{"formula": "surface reaction H2(ad) → 2 H(ad) on Rh(211) with coadsorbed acetylacetonate (acac) at 2.2 nm⁻²", "case": "1.78 nm² cell, acac: acetylacetonate", "xc": "rev-vdW-DF2", "remark": "this method missed its lab check on clean surfaces' barriers", "reverse activation barrier from the separately adsorbed products [eV]": 0.66, "energy of the transition state relative to the gas-phase reactant [eV]": -0.19}